Simulation summary

| Formula | Symmetry | Functional | Formation energy per atom [eV per atom] |
|---|---|---|---|
| tetragonal Ca2Ag5Zn2 | P4/mmm | r²SCAN | -0.18 |
| K3Na2RhF9 | C2/m | r²SCAN | -2.61 |
| triclinic Ba2InTe4 | P-1 | r2SCAN+rVV10 | -1.37 |
| monoclinic PdAuGa2 | P2_1/m | r²SCAN | -0.34 |